Task: estimate the HISS result for Ba2Fe2OSe2F2 (1 0 0) [I4/mmm] (film thickness 4.1 Å) (remark: doubtful: this k-mesh is coarse for a metal).
Answer: ionization potential (IP) 5.26 eV

Q: What does r²SCAN+D3(BJ) give for selenium on the sulfur site (Se(S)) (site 2 of 2) in a sheet of W3MoS4Te4 (substituted fraction x = 1/12)?
A: The ionization potential (IP) is 5.22 eV.

Q: What does rev-vdW-DF2 give for a sheet of AuPS2 [Pm] (1 layer) (remark: doubtful)?
A: The ionization potential (IP) is 4.97 eV.

Q: What does HSEsol give for a neutral Al vacancy in a sheet of AlSCl (36-atom cell) (remark: doubtful)?
A: The ionization potential (IP) is 8.83 eV.

Task: estimate the vdW-DF3-opt1 result for CdSbO2Cl (0 1 0) [P21/m] (film thickness 8.0 Å).
Answer: ionization potential (IP) 6.27 eV

Q: What does DFT (LDA) give for wurtzite cadmium telluride (10-10) (film thickness 7.9 Å)?
A: The ionization potential (IP) is 5.52 eV.
Experiment gives CdTe (F-43m) an ionisation energy of 5.78 eV.

Task: estimate the DFT-r2SCAN result for the (11-20) surface of InSbO3 [R3m] (8.9 Å film).
Answer: ionization potential (IP) 7.16 eV

Q: What does r²SCAN+rVV10 give for NaCrSe2 (11-20) [R3m] (film thickness 9.3 Å)?
A: The ionization potential (IP) is 4.52 eV.

Task: estimate the DFT-PBEsol result for lithium cadmium borate (0 0 1) [P-1] (film thickness 16.5 Å).
Answer: ionization potential (IP) 6.04 eV

Task: estimate the r²SCAN+D3(BJ)-ATM result for SrGaAlSe4 (1 0 0) [P4/nbm] (film thickness 3.8 Å).
Answer: ionization potential (IP) 6.02 eV

Task: estimate the optB88-vdW result for a sheet of HfZrTi2S8.
Answer: ionization potential (IP) 6.39 eV

Task: estimate the DFT-r2SCAN result for a (100)-cut slab of Rb2PBr5 (ca. 12 Å thick, in the ordered crystal's own setting).
Answer: ionization potential (IP) 5.92 eV

Q: What does DFT-r2SCAN give for B5N4P (1 0 0) [I-4] (film thickness 12.1 Å)?
A: The ionization potential (IP) is 5.37 eV.

Task: estimate the r²SCAN+D3(BJ) result for Sr3Al2Ge4 (1 1 0) [C2/m] (film thickness 3.9 Å).
Answer: ionization potential (IP) 2.91 eV

Q: What does DFT-r2SCAN give for KAg2SbSe4 (1 0 0) [I-42m] (film thickness 14.0 Å)?
A: The ionization potential (IP) is 4.96 eV.

Task: estimate the DFT-r2SCAN result for a sheet of CaPS3.
Answer: ionization potential (IP) 7.15 eV

Q: What does WC give for the (101) surface of Cs2SCl4Br2 [I4/mmm] (11.9 Å film)?
A: The ionization potential (IP) is 6.12 eV.

Task: estimate the DFT-HSE06 result for CaIrO3-type NaCoF3 (1 1 0) (film thickness 11.4 Å).
Answer: ionization potential (IP) 6.80 eV

Task: estimate the r²SCAN+D3(BJ) result for an ultrathin sheet of InGa3TeSe3 [Cm] (1 monolayer) (remark: doubtful).
Answer: ionization potential (IP) 5.50 eV

Q: What does MS-PBEl give for AlGeO3 (10-10) [P-31m] (film thickness 12.6 Å)?
A: The ionization potential (IP) is 6.58 eV.

Q: What does DFT-r2SCAN give for CsI4 (0 0 1) [P21/c] (film thickness 10.2 Å)?
A: The ionization potential (IP) is 5.75 eV.

Task: estimate the DFT-r2SCAN result for Rb2LiRhH6 (11-20) [P-3m1] (film thickness 5.9 Å).
Answer: ionization potential (IP) 4.19 eV

Q: What does DFT-HSE06 give for the (100) surface of BaZnO2 [Pna21] (12.6 Å film)?
A: The ionization potential (IP) is 3.66 eV.

Task: estimate the DFT-PBEsol result for LuBiO4 (0 0 1) [P2/c] (film thickness 10.8 Å).
Answer: ionization potential (IP) 7.35 eV